DFT results

[r²SCAN+U] Ba4CaCu2V4F28 (No. 5): min ω_opt(Γ) = 28 1/cm
[r²SCAN+rVV10] Al2GeSe (I-42d): atomic volume = 23.4 Å^3/atom
[r²SCAN+D4] Bi4GeS4 (No. 164): formation energy = -0.24 eV atom⁻¹
[HSE06 hybrid DFT] CaZnSi2As4 (I-4): formation energy = -0.34 eV atom⁻¹
[r2SCAN meta-GGA] Ba3Mo2O9 (No. 167): shear modulus = 27 GPa, elastic modulus = 73 GPa
[the bands' velocities (r²SCAN, with PBEsol's spin-orbit correction)] Hf3Tc2In (No. 123): ωp (r2SCAN + SOC correction, if any) = 3.68 eV
[Boltzmann equation in r²SCAN+rVV10] CaAs2P (No. 2): coherence fraction κC/(κP + κC) at room temperature from r2SCAN BTE calculations = 2.92 %, r2SCAN BTE mode-averaged phonon linewidth normalized by frequency at room temperature = 1.68 %
[r²SCAN+U+rVV10] schafarzikite-type NiSb2O4: bulk modulus B = 69 GPa
[r²SCAN's bands fitted to HSE06's (with spin-orbit coupling)] CsPN2 (C2/c): electronic band gap used (HSE06 hybrid functional, spin-orbit effects included) = 4.71 eV
[r²SCAN+rVV10] (100) Ag2SiTe2Se surface (No. 36): surface energy σ = 0.21 J m-2
[a fit to the RPA's screening (on r²SCAN's bands)] Sc2ZrO5 (Cmcm): screening parameter = 1.38 Å⁻¹
[G₀W₀@r²SCAN] Sr2HgN (Cmcm), start: r²SCAN: τe at 2 eV (G₀W₀) = 4.9 fs, inelastic mean free path (IMFP) of 2 eV electrons from G₀W₀ = 1.7 nm, G0W0 hole lifetime at 2 eV = 1.8 fs, hole λ_inel (2 eV, G₀W₀) = 0.4 nm, inelastic mean free path (IMFP) of 5 eV electrons from G₀W₀ = 0.69 nm